Calculated properties

Crystal, Symmetry, Functional, Remark, Formation energy [eV per atom]
Sb2SSe2, Cc, PBEsol+D3(BJ), doubtful: it includes the strain energy of another functional's geometry, -0.10